First-principles data

## CrMoO₆ (Pmm2, orthorhombic), on the lattice of WMoO6
DFT-PBE results
remark: doubtful
mean distance to the nearest neighbour: 1.768 Å
mean distance from the Cr site to its 5 nearest neighbours: 1.826 Å